First-principles data

crystal; symmetry; system; theory; frequency of the lowest Γ-point optical mode (negative values denote imaginary frequencies) [cm^-1]
MgTe; R-3m; (0001) biaxial strain, ε = +0.5%; HSE06+D3(BJ); 64.18
TiRhNi2; I4/mmm; -; DFT (r2SCAN); 164.7
Y2Fe4Si3Ge; Amm2; +2.4% biaxial strain parallel to (001), zero out-of-plane strain; DFT (PBEsol); 112.3
Ti2InO; P6_3/mmc; -; hybrid DFT (HSE06); 46.48
InB4NP4; R3m; -; PET-MAD-S 1.6 (machine-learned potential); 77.74
AgCuPS4; I-4; (001) biaxial strain, ε = -3%; PET-OMAD-S (machine-learned potential); 60.73
Li2ScTlS2Se2; P1; -; PET-MAD-S 1.6 (machine-learned potential); 66.15
Pb5Hg2S6Se; Imm2; -; PET-OMat-S (machine-learned potential); -29.42